| Formula | Symmetry | Case | Functional | Remark | ΔE vs. fluorite phase [meV atom⁻¹] |
|---|---|---|---|---|---|
| cubic strontium difluoride | Fm-3m | relaxed from Pnma | PBEsol | doubtful: a label or description may not fit the structure that was computed | 0.000 |
| cubic barium difluoride | Fm-3m | C2/m before relaxation | LDA | doubtful: it includes the strain energy of another functional's geometry | -0.08 |
| fluorite calcium difluoride | - | optimized from an Immm cell | B3PW91 | doubtful: it includes the strain energy of another functional's geometry | -0.530 |